DFT results

α-cristobalite SiO2(101) with 4.9 single Si-OH groups per nm², reaction O-HfBr3* + NH3 → O-HfBr2(NH2)* + HBr (co-reactant's ligand exchange; following O-H* + HfBr4 → O-HfBr3* + HBr; the grafted Hf is bonded to one O and one OH of the surface), in-plane supercell area 1.63 nm²
functional: r2SCAN+rVV10
q_Bader of the reacting O atom at the TS: -1.48 e
q_Bader of the reacting Hf atom at the TS: 2.52 e
q_Bader of the reacting Br atom at the TS: -0.37 e
q_Bader of the reacting N atom at the TS: -1.31 e